DFT results

Calculations on the reaction Hf(NMe2)4 → C8H23HfN4* + H* (by C-H scission; Hf(NMe2)4 = tetrakis(dimethylamido)hafnium) at a full inhibitor layer of C6H6 (bound by C6H6 → C6H6*; 2.5 per nm²), less one molecule per cell, on bare Ru(0001) (1.57 nm² cell, gas at 10 Pa) with transition-state theory on rev-vdW-DF2//r2SCAN+rVV10 (remark: not checked against measurements; an unconfirmed saddle; no path to this product was searched; the inhibitors move aside, over an unknown barrier; with estimated vibrations) yield a log10 of the reverse rate constant in s⁻¹ (250 °C) of 2.4.
With RPBE on r2SCAN geometries, we obtain for La_Ru in a-Ru50Ta50 (mean value over the sites sampled) (remark: not checked against measurements; a learned potential made the glass; only 2 sites gave a value) a substitution energy (against bulk La and bulk Ru) of 2.88 eV.